Calculated properties

Compound, Case, Theory, Remark, Result
isolated neutral Ag–Ba diatomic system, "lowest-energy state found, separate α and β spatial orbitals", scalar-relativistic CCSD(T), unlike r2SCAN's, net number of unpaired spins at a separation of 0.6 Å 5; net number of unpaired spins at a separation of 0.7 Å 5
isolated neutral Sb–Lu diatomic system, "lowest-energy state found, separate α and β spatial orbitals", scalar-relativistic r2SCAN, -, net number of unpaired spins at a separation of 0.4 Å 0.00; net number of unpaired spins at a separation of 0.45 Å 0.00; net number of unpaired spins at a separation of 0.5 Å 2; net number of unpaired spins at a separation of 0.6 Å 2; net number of unpaired spins at a separation of 0.7 Å 2; net number of unpaired spins at a separation of 0.8 Å 2
isolated neutral Si–Re diatomic system, "lowest-energy state found, separate α and β spatial orbitals", scalar-relativistic r2SCAN, -, net number of unpaired spins at a separation of 0.25 Å 1; net number of unpaired spins at a separation of 0.3 Å 1; net number of unpaired spins at a separation of 0.35 Å 1; net number of unpaired spins at a separation of 0.4 Å 1; net number of unpaired spins at a separation of 0.45 Å 1; net number of unpaired spins at a separation of 0.5 Å 1
isolated neutral Ne–I diatomic system, "lowest-energy state found, separate α and β spatial orbitals", scalar-relativistic r2SCAN, -, net number of unpaired spins at a separation of 0.5 Å 1; net number of unpaired spins at a separation of 0.6 Å 1; net number of unpaired spins at a separation of 0.7 Å 1; net number of unpaired spins at a separation of 0.8 Å 1; net number of unpaired spins at a separation of 0.9 Å 1; net number of unpaired spins at a separation of 1 Å 1
isolated neutral C–Pb diatomic system, "lowest-energy state found, separate α and β spatial orbitals", scalar-relativistic r2SCAN, -, net number of unpaired spins at a separation of 1.8 Å 2; net number of unpaired spins at a separation of 2 Å 2
isolated neutral Ni–Cs diatomic system, "lowest-energy state found, separate α and β spatial orbitals", scalar-relativistic r2SCAN, -, net number of unpaired spins at a separation of 2.2 Å 1
an isolated pair of neutral Si and K atoms, "lowest electronic state found, spin-unrestricted", scalar-relativistic ωB97M-V, unlike r2SCAN's, net number of unpaired spins at a separation of 0.15 Å 1
isolated neutral He–In diatomic system, "lowest-energy state found, separate α and β spatial orbitals", scalar-relativistic r2SCAN, -, net number of unpaired spins at a separation of 2.2 Å 1; net number of unpaired spins at a separation of 2.4 Å 1; net number of unpaired spins at a separation of 2.6 Å 1; net number of unpaired spins at a separation of 2.8 Å 1
isolated neutral Zn–Ga diatomic system, "lowest-energy state found, separate α and β spatial orbitals", scalar-relativistic ωB97M-V, unlike r2SCAN's, net number of unpaired spins at a separation of 0.4 Å 1; net number of unpaired spins at a separation of 1.4 Å 1
isolated neutral Tc–La diatomic system, "lowest-energy state found, separate α and β spatial orbitals", scalar-relativistic r2SCAN, -, net number of unpaired spins at a separation of 1.6 Å 0.00; net number of unpaired spins at a separation of 1.8 Å 0.00; net number of unpaired spins at a separation of 2 Å 2
isolated neutral Tc–Os diatomic system, "lowest-energy state found, separate α and β spatial orbitals", scalar-relativistic r2SCAN, -, net number of unpaired spins at a separation of 1.6 Å 3; net number of unpaired spins at a separation of 1.8 Å 3; net number of unpaired spins at a separation of 2 Å 3
an isolated pair of neutral Nb and Sn atoms, "lowest electronic state found, spin-unrestricted", scalar-relativistic CCSD(T), unlike r2SCAN's, net number of unpaired spins at a separation of 1.3 Å 1; net number of unpaired spins at a separation of 2.4 Å 5
isolated neutral Si–Sn diatomic system, "lowest-energy state found, separate α and β spatial orbitals", scalar-relativistic CCSD(T), unlike r2SCAN's, net number of unpaired spins at a separation of 0.5 Å 0.00; net number of unpaired spins at a separation of 2 Å 0.00
isolated neutral Al–Rb diatomic system, "lowest-energy state found, separate α and β spatial orbitals", scalar-relativistic ωB97M-V, unlike r2SCAN's, net number of unpaired spins at a separation of 0.25 Å 0.00; net number of unpaired spins at a separation of 0.4 Å 0.00; net number of unpaired spins at a separation of 0.6 Å 2; net number of unpaired spins at a separation of 0.7 Å 2; net number of unpaired spins at a separation of 0.8 Å 2
isolated neutral Sr–Zr diatomic system, "lowest-energy state found, separate α and β spatial orbitals", scalar-relativistic r2SCAN, -, net number of unpaired spins at a separation of 0.3 Å 0.00; net number of unpaired spins at a separation of 0.35 Å 0.00; net number of unpaired spins at a separation of 0.4 Å 0.00; net number of unpaired spins at a separation of 0.45 Å 0.00; net number of unpaired spins at a separation of 0.5 Å 2; net number of unpaired spins at a separation of 0.6 Å 2
isolated neutral Na–Ta diatomic system, "lowest-energy state found, separate α and β spatial orbitals", scalar-relativistic r2SCAN, -, net number of unpaired spins at a separation of 0.6 Å 2; net number of unpaired spins at a separation of 0.7 Å 0.00; net number of unpaired spins at a separation of 0.8 Å 0.00; net number of unpaired spins at a separation of 0.9 Å 0.00; net number of unpaired spins at a separation of 1 Å 0.00; net number of unpaired spins at a separation of 1.1 Å 0.00
isolated neutral Ag–Ir diatomic system, "lowest-energy state found, separate α and β spatial orbitals", scalar-relativistic r2SCAN, -, net number of unpaired spins at a separation of 1.3 Å 2; net number of unpaired spins at a separation of 1.4 Å 2; net number of unpaired spins at a separation of 1.5 Å 2; net number of unpaired spins at a separation of 1.6 Å 2; net number of unpaired spins at a separation of 1.8 Å 2; net number of unpaired spins at a separation of 2 Å 2
isolated neutral Ca–Pd diatomic system, "lowest-energy state found, separate α and β spatial orbitals", scalar-relativistic r2SCAN, -, net number of unpaired spins at a separation of 1.4 Å 0.00; net number of unpaired spins at a separation of 1.5 Å 0.00; net number of unpaired spins at a separation of 1.6 Å 0.00; net number of unpaired spins at a separation of 1.8 Å 0.00; net number of unpaired spins at a separation of 2 Å 0.00
isolated neutral C–Ni diatomic system, "lowest-energy state found, separate α and β spatial orbitals", scalar-relativistic r2SCAN, -, net number of unpaired spins at a separation of 0.9 Å 2; net number of unpaired spins at a separation of 1 Å 2; net number of unpaired spins at a separation of 1.1 Å 2; net number of unpaired spins at a separation of 1.2 Å 0.00; net number of unpaired spins at a separation of 1.3 Å 0.00; net number of unpaired spins at a separation of 1.4 Å 0.00
isolated neutral W–Pb diatomic system, "lowest-energy state found, separate α and β spatial orbitals", scalar-relativistic r2SCAN, -, net number of unpaired spins at a separation of 1 Å 0.00; net number of unpaired spins at a separation of 1.1 Å 0.00; net number of unpaired spins at a separation of 1.2 Å 2; net number of unpaired spins at a separation of 1.3 Å 2; net number of unpaired spins at a separation of 1.4 Å 2; net number of unpaired spins at a separation of 1.8 Å 4
isolated neutral He–Sr diatomic system, "lowest-energy state found, separate α and β spatial orbitals", scalar-relativistic MP2, unlike r2SCAN's, net number of unpaired spins at a separation of 0.07 Å 2; net number of unpaired spins at a separation of 0.1 Å 0.00; net number of unpaired spins at a separation of 0.125 Å 0.00; net number of unpaired spins at a separation of 0.15 Å 0.00; net number of unpaired spins at a separation of 0.4 Å 0.00; net number of unpaired spins at a separation of 0.45 Å 0.00
isolated neutral Na–Lu diatomic system, "lowest-energy state found, separate α and β spatial orbitals", scalar-relativistic r2SCAN, -, net number of unpaired spins at a separation of 0.25 Å 0.00; net number of unpaired spins at a separation of 0.3 Å 0.00; net number of unpaired spins at a separation of 0.35 Å 0.00; net number of unpaired spins at a separation of 0.4 Å 0.00; net number of unpaired spins at a separation of 0.45 Å 0.00; net number of unpaired spins at a separation of 0.5 Å 0.00
isolated neutral Cd–In diatomic system, "lowest-energy state found, separate α and β spatial orbitals", scalar-relativistic r2SCAN, -, net number of unpaired spins at a separation of 2.6 Å 1; net number of unpaired spins at a separation of 2.8 Å 1
an isolated pair of neutral Y and Xe atoms, "lowest electronic state found, spin-unrestricted", scalar-relativistic r2SCAN, "spin-contaminated, so the true ground state's may differ", net number of unpaired spins at a separation of 3.5 Å 1; net number of unpaired spins at a separation of 3.75 Å 1